Calculated properties

Calculations on the reaction N-H* + Mo(NMe2)4 → N-Mo(NMe2)3* + HNMe2 (Mo(NMe2)4 = tetrakis(dimethylamido)molybdenum) at a full inhibitor layer of acetylacetone (enol) (bound by Hacac + NH2* → C5H7O2* + NH3; 3.4 per nm²) on amorphous Si3N4 with 4.3 NH2 and 4.3 NH per nm² (1.16 nm² cell, gas at 10 Pa) with transition-state theory on r2SCAN+rVV10 (remark: not checked against measurements; from a constrained structure, not a true saddle; its edge-sharing tetrahedra may be unusually reactive; its electronic state is in doubt; one patch of a glass that a learned potential made; the slab has a lower form; with estimated vibrations) yield a log10 of the prefactor of the reaction from the adsorbed state in s⁻¹ at 250 °C of 13.1 and a decadic logarithm of the rate coefficient in s⁻¹ for reaction out of the adsorbed state at 250 °C of -56.1.
Calculations on the reaction HfCp(NMe2)3 → C11H22HfN3* + H* (by C-H scission; HfCp(NMe2)3 = (cyclopentadienyl)tris(dimethylamido)hafnium) at a full inhibitor layer of butylphosphonic acid (bound by BuPO3H2 → PC4H10O3* + ½ H2; 5.4 per nm²) on clean Cu(111) (at a gas pressure of 10 Pa, in a 1.48 nm² simulation cell) with transition-state theory on r2SCAN+rVV10 (remark: not checked against measurements; a surface atom is drawn up, over an unknown barrier; from a constrained structure, not a true saddle; the inhibitors move aside, over an unknown barrier; with estimated vibrations) yield a log10 of the prefactor of the reaction from the adsorbed state in s⁻¹ at 250 °C of 12.7 and a decadic logarithm of the rate coefficient in s⁻¹ for reaction out of the adsorbed state at 250 °C of -26.9.
With transition-state theory on r2SCAN+rVV10, we obtain for the reaction HfCp(OMe)3 → Hf(C5H5)(OMe)2* + OMe* (HfCp(OMe)3 = (cyclopentadienyl)trimethoxohafnium) at a full inhibitor layer of butanethiol (bound by BuSH → C4H9S* + ½ H2; 5.7 per nm²), less one molecule per cell, on clean Ru(0001) (at a gas pressure of 10 Pa, in a 1.57 nm² simulation cell) (remark: not checked against measurements; from a constrained structure, not a true saddle; with estimated vibrations) a log10 of the prefactor of the reaction from the adsorbed state in s⁻¹ at 250 °C of 9.1 and a decadic logarithm of the rate coefficient in s⁻¹ for reaction out of the adsorbed state at 250 °C of -23.5.
Calculations on the reaction O-H* + MoOCl4 → O-MoOCl3* + HCl at a full inhibitor layer of acetic acid (bound by AcOH + OH* → C2H3O2* + H2O; 3.4 per nm²) on amorphous SiO2 with 4.1 OH per nm² (1.45 nm² cell, gas at 10 Pa) with transition-state theory on r2SCAN+rVV10 (remark: not checked against measurements; an unconfirmed saddle; one patch of a glass that a learned potential made; the slab has a lower form; with estimated vibrations) yield a log10 of the prefactor of the reaction from the adsorbed state in s⁻¹ at 400 °C of 13.2 and a decadic logarithm of the rate coefficient in s⁻¹ for reaction out of the adsorbed state at 400 °C of -6.0.
With transition-state theory on r2SCAN+rVV10, we obtain for the reaction O-[C3H9Si]* + Ru(EtCp)2 → O-Ru(EtCp)* + [C3H9Si]EtCp (Ru(EtCp)2 = bis(ethylcyclopentadienyl)ruthenium) at a full inhibitor layer of (dimethylamino)trimethylsilane (bound by SiMe3(NMe2) + H* → SiC3H9* + C2H7N; 3.0 per nm²), less one molecule per cell, on hydroxylated m-ZrO₂(1̄11) with 4.5 bridging OH/nm² (at a gas pressure of 10 Pa, in a 1.33 nm² simulation cell) (remark: not checked against measurements; from a constrained structure, not a true saddle; with estimated vibrations) a log10 of the prefactor of the reaction from the adsorbed state in s⁻¹ at 250 °C of 12.5 and a decadic logarithm of the rate coefficient in s⁻¹ for reaction out of the adsorbed state at 250 °C of -37.6.
Calculations on the reaction HfCp(NMe2)3 → Hf(C5H5)(NMe2)2* + NMe2* (HfCp(NMe2)3 = (cyclopentadienyl)tris(dimethylamido)hafnium) at a full inhibitor layer of ethanethiol (bound by EtSH → C2H5S* + ½ H2; 6.1 per nm²) on clean W(110) (at a gas pressure of 10 Pa, in a 1.48 nm² simulation cell) with transition-state theory on r2SCAN+rVV10 (remark: not checked against measurements; from a constrained structure, not a true saddle; with estimated vibrations) yield a log10 of the prefactor of the reaction from the adsorbed state in s⁻¹ at 250 °C of 8.2 and a decadic logarithm of the rate coefficient in s⁻¹ for reaction out of the adsorbed state at 250 °C of -43.6.
With transition-state theory on r2SCAN+rVV10, we obtain for the reaction ZrCl4 → ZrCl3* + Cl* at a full inhibitor layer of butanethiol (bound by BuSH → C4H9S* + ½ H2; 5.6 per nm²) on clean TiN(100) surface (at a gas pressure of 10 Pa, in a 1.78 nm² simulation cell) (remark: not checked against measurements; from a constrained structure, not a true saddle; other bonds change too; the inhibitors move aside, over an unknown barrier; the reference layer relaxed to a lower form; the top may be a constrained point on the way into the layer; with estimated vibrations) a log10 of the prefactor of the reaction from the adsorbed state in s⁻¹ at 250 °C of 12.5 and a decadic logarithm of the rate coefficient in s⁻¹ for reaction out of the adsorbed state at 250 °C of -15.7.
With transition-state theory on r2SCAN+rVV10, we obtain for the reaction O-H* + Hf(NMe2)4 → O-Hf(NMe2)3* + HNMe2 (Hf(NMe2)4 = tetrakis(dimethylamido)hafnium) at a full inhibitor layer of benzenethiol (bound by PhSH + OH* → C6H5S* + H2O; 4.2 per nm²), less one molecule per cell, on amorphous HfO2 with 6.7 OH per nm² (1.19 nm² cell, gas at 10 Pa) (remark: not checked against measurements; a surface atom is drawn up, over an unknown barrier; from a constrained structure, not a true saddle; one patch of a glass that a learned potential made; with estimated vibrations) a log10 of the prefactor of the reaction from the adsorbed state in s⁻¹ at 250 °C of 9.9 and a decadic logarithm of the rate coefficient in s⁻¹ for reaction out of the adsorbed state at 250 °C of -4.7.
Calculations on the reaction O-H* + Hf(NMe2)4 → O-Hf(NMe2)3* + HNMe2 (Hf(NMe2)4 = tetrakis(dimethylamido)hafnium) at a full inhibitor layer of butanethiol (bound by BuSH + OH* → C4H9S* + H2O; 5.2 per nm²) on amorphous InGaZnO₄ with 6.9×10¹⁴ OH/cm² (at a gas pressure of 10 Pa, in a 1.16 nm² simulation cell) with transition-state theory on r2SCAN+rVV10 (remark: not checked against measurements; from a constrained structure, not a true saddle; one patch of a glass that a learned potential made; the slab has a lower form; with estimated vibrations) yield a log10 of the prefactor of the reaction from the adsorbed state in s⁻¹ at 250 °C of 9.6 and a decadic logarithm of the rate coefficient in s⁻¹ for reaction out of the adsorbed state at 250 °C of -38.2.
Calculations on the reaction Mo(MeCp)(CO)2(NO) → Mo(MeCp)(CO)2* + NO* (Mo(MeCp)(CO)2(NO) = dicarbonyl(methylcyclopentadienyl)(nitrosyl)molybdenum) on clean Pt(111) (at a gas pressure of 10 Pa, in a 1.07 nm² simulation cell) with transition-state theory on r2SCAN+rVV10 (remark: this method missed its lab check on sticking probabilities; its electronic state is in doubt) yield a log10 of the prefactor of the reaction from the adsorbed state in s⁻¹ at 250 °C of 12.5 and a decadic logarithm of the rate coefficient in s⁻¹ for reaction out of the adsorbed state at 250 °C of 11.7.
With transition-state theory on r2SCAN+rVV10, we obtain for the reaction Mo(cht)(CO)3 → Mo(cht)(CO)2* + CO (Mo(cht)(CO)3 = tricarbonyl(cycloheptatriene)molybdenum) at a full inhibitor layer of ethanol (bound by EtOH + OH* → C2H5O* + H2O; 5.4 per nm²), less one molecule per cell, on amorphous Al₂O₃ with 7.2×10¹⁴ OH/cm² (at a gas pressure of 10 Pa, in a 1.11 nm² simulation cell) (remark: not checked against measurements; from a constrained structure, not a true saddle; one patch of a glass that a learned potential made; the slab has a lower form; with estimated vibrations) a log10 of the prefactor of the reaction from the adsorbed state in s⁻¹ at 250 °C of 13.1 and a decadic logarithm of the rate coefficient in s⁻¹ for reaction out of the adsorbed state at 250 °C of -19.2.
With transition-state theory on r2SCAN+rVV10, we obtain for the reaction HfCp2Me2 → Hf(C5H5)2Me* + Me* (HfCp2Me2 = bis(cyclopentadienyl)dimethylhafnium) on amorphous Ta₂O₅ with 4.7×10¹⁴ OH/cm² (at a gas pressure of 10 Pa, in a 1.27 nm² simulation cell) (remark: this method missed its lab check on sticking probabilities; one patch of a glass that a learned potential made; the slab has a lower form; with estimated vibrations) a log10 of the prefactor of the reaction from the adsorbed state in s⁻¹ at 250 °C of 12.5 and a decadic logarithm of the rate coefficient in s⁻¹ for reaction out of the adsorbed state at 250 °C of 5.4.
Calculations on the reaction Mo(cht)(CO)3 → Mo(cht)(CO)2* + CO* (Mo(cht)(CO)3 = tricarbonyl(cycloheptatriene)molybdenum) at a full inhibitor layer of butylphosphonic acid (bound by BuPO3H2 → PC4H10O3* + ½ H2; 5.9 per nm²), less one molecule per cell, on clean Mo(110) (at a gas pressure of 10 Pa, in a 1.54 nm² simulation cell) with transition-state theory on r2SCAN+rVV10 (remark: not checked against measurements; from a constrained structure, not a true saddle; the inhibitors move aside, over an unknown barrier; the reference layer relaxed to a lower form; with estimated vibrations) yield a log10 of the prefactor of the reaction from the adsorbed state in s⁻¹ at 250 °C of 9.7 and a decadic logarithm of the rate coefficient in s⁻¹ for reaction out of the adsorbed state at 250 °C of -64.7.
With transition-state theory on r2SCAN+rVV10, we obtain for the reaction O-[C3H9Si]* + HfCl4 → O-HfCl3* + [C3H9Si]Cl at a full inhibitor layer of (dimethylamino)trimethylsilane (bound by SiMe3(NMe2) + H* → SiC3H9* + C2H7N; 3.4 per nm²), less one molecule per cell, on amorphous TiO₂ with 4.1×10¹⁴ OH/cm² (at a gas pressure of 10 Pa, in a 1.46 nm² simulation cell) (remark: not checked against measurements; one patch of a glass that a learned potential made; with estimated vibrations) a log10 of the prefactor of the reaction from the adsorbed state in s⁻¹ at 250 °C of 13.1 and a decadic logarithm of the rate coefficient in s⁻¹ for reaction out of the adsorbed state at 250 °C of -4.3.